Calculated properties

Formula & System & Functional & Remark & ⁷¹Ga quadrupolar coupling constant C_Q [MHz] \\
\hline
underdense amorphous InGaZnO$_4$ of density 5.24 g/cm³ & Ga atom (bonded to 4 O; 3.40 Å from the defect) at an O vacancy (charge 0; the missing O was bonded to 2 In and 2 Zn; nearest metals In at 1.5 Å, Zn at 2.3 Å, In at 2.3 Å, Zn at 3.3 Å and Ga at 3.4 Å) & HSE06 on r²SCAN geometries & such values missed their lab check; a learned potential made the glass & 17.1 \\